{"formula": "Sn9Al4Ba7", "sg": "Fmm2", "xc": "HSE06", "calculated band-gap energy [eV]": 0.0}
{"formula": "InIr2Ti2", "sg": "P4/mbm", "xc": "r²SCAN", "imaginary part of the dielectric constant due to interband transitions at 0.5 eV": 49, "imaginary part of the dielectric constant due to interband transitions at 0.75 eV": 41, "imaginary part of the dielectric constant due to interband transitions at 1 eV": 32, "imaginary part of the dielectric constant due to interband transitions at 1.25 eV": 25, "imaginary part of the dielectric constant due to interband transitions at 1.5 eV": 23, "imaginary part of the dielectric constant due to interband transitions at 2 eV": 31}